{"compound": "cubic Ta6RhSb", "space_group": "Pm-3, No. 200", "method": "DFT-r2SCAN", "lightness (L*)": 84, "redness (a*)": 0.00, "CIE b*": 7, "CIELAB chroma": 7}
{"compound": "MgTiPdZn", "space_group": "F-43m", "method": "DFT-r2SCAN", "lightness (L*)": 74, "redness (a*)": 2, "CIE b*": 5, "CIELAB chroma": 5}
{"compound": "hexagonal Mn6GaGe", "space_group": "P-6m2, No. 187", "method": "DFT-r2SCAN", "lightness (L*)": 75, "redness (a*)": 1, "CIE b*": 2, "CIELAB chroma": 2}
{"compound": "rhombohedral LaNiZnAl", "space_group": "R3m, No. 160", "method": "DFT-r2SCAN", "lightness (L*)": 77, "redness (a*)": 4, "CIE b*": 4, "CIELAB chroma": 6}
{"compound": "tetragonal Rh3IrIn4", "space_group": "P4/mmm, No. 123", "method": "DFT-r2SCAN", "lightness (L*)": 74, "redness (a*)": 0.00, "CIE b*": 2, "CIELAB chroma": 2}
{"compound": "Ti4CSb2N", "space_group": "P-3m1", "method": "DFT-r2SCAN", "lightness (L*)": 76, "redness (a*)": 4, "CIE b*": 5, "CIELAB chroma": 7}
{"compound": "tetragonal Y2NiIrB2N2", "space_group": "P-4m2, No. 115", "method": "DFT-r2SCAN", "lightness (L*)": 67, "redness (a*)": 6, "CIE b*": 5, "CIELAB chroma": 8}
{"compound": "tetragonal BaSc2Pt2", "space_group": "I4/mmm, No. 139", "method": "DFT-r2SCAN", "lightness (L*)": 74, "redness (a*)": 7, "CIE b*": 12, "CIELAB chroma": 14}
{"compound": "monoclinic YCuZn", "space_group": "C2/m, No. 12", "method": "DFT-r2SCAN", "lightness (L*)": 80, "redness (a*)": 2, "CIE b*": 12, "CIELAB chroma": 12}
{"compound": "hexagonal PdAuO2", "space_group": "P63/mmc, No. 194", "method": "DFT-r2SCAN", "lightness (L*)": 65, "redness (a*)": -2, "CIE b*": -5, "CIELAB chroma": 5}
{"compound": "Fe2AlGe", "space_group": "P4/mmm", "method": "DFT-r2SCAN", "lightness (L*)": 73, "redness (a*)": 4, "CIE b*": 3, "CIELAB chroma": 5}
{"compound": "hexagonal Zr6PtSi2", "space_group": "P-62m, No. 189", "method": "DFT-r2SCAN", "lightness (L*)": 79, "redness (a*)": -1, "CIE b*": 4, "CIELAB chroma": 4}
{"compound": "orthorhombic Pd3Pt3Al2", "space_group": "Pmmm, No. 47", "method": "DFT-r2SCAN", "lightness (L*)": 84, "redness (a*)": -3, "CIE b*": 3, "CIELAB chroma": 4}
{"compound": "tetragonal GdRh2In", "space_group": "P4/mmm, No. 123", "method": "DFT-r2SCAN", "lightness (L*)": 79, "redness (a*)": -2, "CIE b*": 10, "CIELAB chroma": 10}
{"compound": "orthorhombic Ba4PtCu3", "space_group": "Pmm2, No. 25", "method": "DFT-r2SCAN", "lightness (L*)": 73, "redness (a*)": 3, "CIE b*": 4, "CIELAB chroma": 5}
{"compound": "orthorhombic Ir5Ga", "space_group": "Cmmm, No. 65", "method": "DFT-r2SCAN", "lightness (L*)": 86, "redness (a*)": -2, "CIE b*": 3, "CIELAB chroma": 4}